r²SCAN+rVV10 gives CuS₅Sb₂Sc [Cmc2₁] a CB effective mass mn* within the layers of 0.39 mₑ, an electron density-of-states effective mass of 0.45 mₑ, a conduction band effective density of states Nc at 300 K of 7.5e+18 per cm³, a gap to the next-higher conduction band of 0.15 eV, an effective mass of holes of 1.1 mₑ and an in-plane hole mass of 0.72 mₑ.